Simulation summary

Within r2SCAN, half-Heusler LiAlGe is found to have a bulk/shear modulus ratio of 1.06, a longitudinal wave velocity of 6.50 km s⁻¹, a S-wave velocity VS of 4.20 km s⁻¹, a Debye velocity of 4.61 km s⁻¹, a Debye temp. of 526 K and a minimum lattice thermal conductivity κ_min of 1.2 W/(m·K). Within r2SCAN, Sr3Sn4Bi in I4/mcm (remark: metallic, and in good metals electrons carry most of the heat) is found to have a bulk/shear modulus ratio of 2.62, a longitudinal wave velocity of 2.89 km s⁻¹, a S-wave velocity VS of 1.45 km s⁻¹, a Debye velocity of 1.63 km s⁻¹, a Debye temp. of 152 K and a minimum lattice thermal conductivity κ_min of 0.32 W/(m·K). SrLa2Cu6 in P6/mmm was studied in r2SCAN (remark: metallic, and in good metals electrons carry most of the heat), where its bulk/shear modulus ratio equals 3.92, its longitudinal wave velocity equals 3.62 km s⁻¹, its S-wave velocity VS equals 1.58 km s⁻¹, its Debye velocity equals 1.78 km s⁻¹, its Debye temp. equals 192 K and its minimum lattice thermal conductivity κ_min equals 0.49 W/(m·K). Within r2SCAN, Ag2AuF in P4/mmm (remark: metallic, and in good metals electrons carry most of the heat) is found to have a bulk/shear modulus ratio of 9.23, a longitudinal wave velocity of 3.35 km s⁻¹, a S-wave velocity VS of 1.03 km s⁻¹, a Debye velocity of 1.18 km s⁻¹, a Debye temp. of 141 K and a minimum lattice thermal conductivity κ_min of 0.49 W/(m·K). Within r2SCAN+rVV10, Cs4SeS in P4/mmm is found to have a bulk/shear modulus ratio of 2.81, a longitudinal wave velocity of 2.44 km s⁻¹, a S-wave velocity VS of 1.20 km s⁻¹, a Debye velocity of 1.35 km s⁻¹, a Debye temp. of 112 K and a minimum lattice thermal conductivity κ_min of 0.21 W/(m·K). Ag4InF7 in P-1 was studied in r2SCAN, where its bulk/shear modulus ratio equals 3.47, its longitudinal wave velocity equals 3.11 km s⁻¹, its S-wave velocity VS equals 1.42 km s⁻¹, its Debye velocity equals 1.60 km s⁻¹, its Debye temp. equals 196 K and its minimum lattice thermal conductivity κ_min equals 0.56 W/(m·K). Within r2SCAN, La4IrPt2 in C2/m (remark: metallic, and in good metals electrons carry most of the heat) is found to have a bulk/shear modulus ratio of 2.72, a longitudinal wave velocity of 2.61 km s⁻¹, a S-wave velocity VS of 1.30 km s⁻¹, a Debye velocity of 1.45 km s⁻¹, a Debye temp. of 139 K and a minimum lattice thermal conductivity κ_min of 0.30 W/(m·K). Within r2SCAN, Sr10N5BrCl4 in R-3m is found to have a bulk/shear modulus ratio of 1.62, a longitudinal wave velocity of 4.80 km s⁻¹, a S-wave velocity VS of 2.79 km s⁻¹, a Debye velocity of 3.10 km s⁻¹, a Debye temp. of 323 K and a minimum lattice thermal conductivity κ_min of 0.71 W/(m·K). Within r2SCAN, Ca2RhIn8 in P4/mmm (remark: metallic, and in good metals electrons carry most of the heat) is found to have a bulk/shear modulus ratio of 1.70, a longitudinal wave velocity of 3.76 km s⁻¹, a S-wave velocity VS of 2.16 km s⁻¹, a Debye velocity of 2.40 km s⁻¹, a Debye temp. of 247 K and a minimum lattice thermal conductivity κ_min of 0.54 W/(m·K). Within r2SCAN+U, brownmillerite-type Ca2MnGaO5 in Ima2 is found to have a bulk/shear modulus ratio of 2.25, a longitudinal wave velocity of 7.11 km s⁻¹, a S-wave velocity VS of 3.76 km s⁻¹, a Debye velocity of 4.20 km s⁻¹, a Debye temp. of 542 K and a minimum lattice thermal conductivity κ_min of 1.5 W/(m·K). Ca2Pt2Ga3Ge in Cm was studied in r2SCAN (remark: metallic, and in good metals electrons carry most of the heat), where its bulk/shear modulus ratio equals 1.85, its longitudinal wave velocity equals 3.99 km s⁻¹, its S-wave velocity VS equals 2.24 km s⁻¹, its Debye velocity equals 2.49 km s⁻¹, its Debye temp. equals 278 K and its minimum lattice thermal conductivity κ_min equals 0.66 W/(m·K). Within r2SCAN+rVV10, La4Bi2S9 in Pnma is found to have a bulk/shear modulus ratio of 2.23, a longitudinal wave velocity of 4.55 km s⁻¹, a S-wave velocity VS of 2.41 km s⁻¹, a Debye velocity of 2.69 km s⁻¹, a Debye temp. of 276 K and a minimum lattice thermal conductivity κ_min of 0.62 W/(m·K).